Computed values

r2SCAN+rVV10 with independent particles and HSE06's gap, at long wavelengths predicts that MgTe2Zn (P-4m2, No. 115) has a long-wavelength birefringence in the independent-particle approximation of 0.010 and an independent-particle refractive index in the long-wavelength limit of 2.49. r2SCAN+rVV10 with independent particles and HSE06's gap, at long wavelengths gives Cu2MgS3SeSi (Cm, No. 8) a long-wavelength birefringence in the independent-particle approximation of 0.079 and an independent-particle refractive index in the long-wavelength limit of 2.45. r2SCAN with independent particles and HSE06's gap, at long wavelengths gives Cu2MoO5 (C2/m, No. 12) a long-wavelength birefringence in the independent-particle approximation of 0.076 and an independent-particle refractive index in the long-wavelength limit of 2.14. r2SCAN+U with independent particles and r2SCAN+U's gap, at long wavelengths gives spinel Cu2GeO4 (I41/amd) a long-wavelength birefringence in the independent-particle approximation of 0.288 and an independent-particle refractive index in the long-wavelength limit of 2.18. r2SCAN+U with independent particles and r2SCAN+U's gap, at long wavelengths gives brunogeierite (Fe2GeO4) a long-wavelength birefringence in the independent-particle approximation of 0.003 and an independent-particle refractive index in the long-wavelength limit of 2.06. r2SCAN with independent particles and HSE06's gap, at long wavelengths predicts that MgS5Zn4 (P3m1, No. 156) has a long-wavelength birefringence in the independent-particle approximation of 0.008 and an independent-particle refractive index in the long-wavelength limit of 2.22. r2SCAN with independent particles and G0W0's gap, at long wavelengths predicts that Mg4CdTe5 (I-4) has a long-wavelength birefringence in the independent-particle approximation of 0.000 and an independent-particle refractive index in the long-wavelength limit of 2.24. r2SCAN+U with independent particles and r2SCAN+U's gap, at long wavelengths gives monoclinic CuMnO2 a long-wavelength birefringence in the independent-particle approximation of 0.522 and an independent-particle refractive index in the long-wavelength limit of 2.61. r2SCAN+U with independent particles and r2SCAN+U's gap, at long wavelengths predicts that Ca2TiWO6 (P21/c) has a long-wavelength birefringence in the independent-particle approximation of 0.097 and an independent-particle refractive index in the long-wavelength limit of 2.60. r2SCAN with independent particles and HSE06's gap, at long wavelengths predicts that chalcopyrite As2SiZn has a long-wavelength birefringence in the independent-particle approximation of 0.017 and an independent-particle refractive index in the long-wavelength limit of 3.23. Measurements on it find a refractive index of 3.19 (chalcopyrite, at 10600 nm). r2SCAN with independent particles and HSE06's gap, at long wavelengths predicts that AlLiMgMo3O12 (R-3, No. 148) has a long-wavelength birefringence in the independent-particle approximation of 0.006 and an independent-particle refractive index in the long-wavelength limit of 1.85. r2SCAN with independent particles and HSE06's gap, at long wavelengths gives GaPSZn (R3m, No. 160) a long-wavelength birefringence in the independent-particle approximation of 0.039 and an independent-particle refractive index in the long-wavelength limit of 2.62. r2SCAN with independent particles and HSE06's gap, at long wavelengths gives Cs4F12Ga2KLi (R-3m, No. 166) a long-wavelength birefringence in the independent-particle approximation of 0.001 and an independent-particle refractive index in the long-wavelength limit of 1.48. r2SCAN+rVV10 with independent particles and HSE06's gap, at long wavelengths predicts that AlCaHSi (P3m1, No. 156) has a long-wavelength birefringence in the independent-particle approximation of 0.223 and an independent-particle refractive index in the long-wavelength limit of 3.46. r2SCAN with independent particles and HSE06's gap, at long wavelengths gives Mo2TeSe3 (P3m1) a long-wavelength birefringence in the independent-particle approximation of 0.746 and an independent-particle refractive index in the long-wavelength limit of 3.76. r2SCAN with independent particles and HSE06's gap, at long wavelengths gives O3RaZr (Pm-3m, No. 221) a long-wavelength birefringence in the independent-particle approximation of 0.000 and an independent-particle refractive index in the long-wavelength limit of 2.06. r2SCAN with independent particles and HSE06's gap, at long wavelengths gives Ga8GeO14 (Pmc21) a long-wavelength birefringence in the independent-particle approximation of 0.024 and an independent-particle refractive index in the long-wavelength limit of 1.75. r2SCAN+rVV10 with independent particles and HSE06's gap, at long wavelengths predicts that Cs2LiNbSe4 (Fddd) has a long-wavelength birefringence in the independent-particle approximation of 0.067 and an independent-particle refractive index in the long-wavelength limit of 2.16. r2SCAN+rVV10 with independent particles and G0W0's gap, at long wavelengths gives MgTe5Zn4 (P3m1, No. 156) a long-wavelength birefringence in the independent-particle approximation of 0.009 and an independent-particle refractive index in the long-wavelength limit of 2.55. r2SCAN with independent particles and HSE06's gap, at long wavelengths predicts that HgMgO2 (R-3m, No. 166) has a long-wavelength birefringence in the independent-particle approximation of 0.348 and an independent-particle refractive index in the long-wavelength limit of 2.18. r2SCAN+rVV10 with independent particles and HSE06's gap, at long wavelengths gives AlInN2 (Pna21, No. 33) a long-wavelength birefringence in the independent-particle approximation of 0.054 and an independent-particle refractive index in the long-wavelength limit of 2.26. r2SCAN with independent particles and HSE06's gap, at long wavelengths gives IO6PbRb (P312, No. 149) a long-wavelength birefringence in the independent-particle approximation of 0.104 and an independent-particle refractive index in the long-wavelength limit of 1.79. r2SCAN+rVV10 with independent particles and HSE06's gap, at long wavelengths gives orthorhombic InS (Pnnm) a long-wavelength birefringence in the independent-particle approximation of 0.326 and an independent-particle refractive index in the long-wavelength limit of 2.85. r2SCAN+rVV10 with independent particles and HSE06's gap, at long wavelengths predicts that beta-AgO3V (Cm, No. 8) has a long-wavelength birefringence in the independent-particle approximation of 0.203 and an independent-particle refractive index in the long-wavelength limit of 2.50.